## Sc2AlN3 [P-3m1], uniaxial [0001] strain of +2.4%, laterally clamped
PBEsol results
hole mass (harmonic mean over directions): 0.446 m_e

## SnSiO4 [I-4m2]
LDA results
hole mass (harmonic mean over directions): 2.755 m_e
shear modulus (Hill average): 71.81 GPa
Young's modulus (Hill average): 192.3 GPa
elastic constant C11: 312.9 GPa
elastic constant C12: 126.4 GPa

## Tl9Sb2AsS9 [P3m1]
revPBE results
remark: doubtful
hole mass (harmonic mean over directions): 0.533 m_e

## TiSiC2 [P3m1], under biaxial strain of -2.4% in the (0001) plane
PBE results
hole mass (harmonic mean over directions): 0.587 m_e
energy relative to the unstrained cell: 14.13 meV/atom
mean in-plane stress, positive in tension: -8.248 GPa

## CdMgTe2 [P3m1]
PBEsol results
hole mass (harmonic mean over directions): 0.295 m_e

## LaScInN3 [Imm2]
AM05 results
remark: doubtful: the gap is so narrow that the bands may be inverted
hole mass (harmonic mean over directions): 0.620 m_e

## R-diniobium pentoxide [C2/m]
PW91 results
hole mass (harmonic mean over directions): 2.097 m_e

## HfZrCl8 [P2]
PBE results
remark: doubtful
hole mass (harmonic mean over directions): 2.151 m_e

## InAlO3 [R-3c]
r2SCAN results
hole mass (harmonic mean over directions): 6.055 m_e

## beta-quartz silicon(IV) oxide
PBE results
remark: doubtful
hole mass (harmonic mean over directions): 2.843 m_e

## α-trigermanium tetranitride
PBE results
remark: doubtful
hole mass (harmonic mean over directions): 1.419 m_e

## BaPbZr2O6 [Pmm2], under biaxial strain of +2% in the (001) plane
r2SCAN results
remark: doubtful
hole mass (harmonic mean over directions): 1.682 m_e

## InGaAl2O6 [R3]
SCAN results
hole mass (harmonic mean over directions): 1.820 m_e

## tetragonal potassium metaniobate, ε_[110] = -1.5%, uniaxial
r2SCAN results
remark: doubtful
hole mass (harmonic mean over directions): 1.493 m_e

## Ga2AlPAs2 [Pm], under biaxial strain of +2% in the (001) plane
PBEsol results
hole mass (harmonic mean over directions): 0.159 m_e
energy relative to the unstrained cell: 8.998 meV/atom
mean in-plane stress, positive in tension: 3.217 GPa

## YNbO4 [P-4m2], at 8 GPa
PBEsol results
hole mass (harmonic mean over directions): 1.288 m_e